First-principles data

Within Stillinger-Weber (force field), rhombohedral cadmium zinc selenide (CdZn<sub>3</sub>Se<sub>4</sub>) [R3m, #160] (+2.4% biaxial strain in the (11-20) plane) is found to have a frequency of the lowest Γ-point optical mode (negative values denote imaginary frequencies) of 50.73 1/cm.

hexagonal Ca<sub>2</sub>Hg<sub>2</sub>SiGe [P-6m2, #187] was studied in r²SCAN, where its frequency of the lowest Γ-point optical mode (negative values denote imaginary frequencies) equals -63.45 1/cm.